Calculated properties

We ran r2SCAN on tetragonal LiMg3Zr4N8 (P-4m2, #115) and found that its energy of formation is -1.47 eV/atom.

When K2LiLuH6 (Fm-3m) is calculated with r2SCAN, the energy of formation is -0.39 eV/atom.